Simulation summary

Crystal; Symmetry; Theory; Remark; Result
beryllium cadmium mercury telluride BeCd2HgTe4; I-42m, No. 121; WC; -; average electron effective mass 0.06 mₑ
TiIrRhCd intermetallic; F-43m, No. 216; r²SCAN; without LO-TO splitting; top zone-centre optical mode 206 cm^-1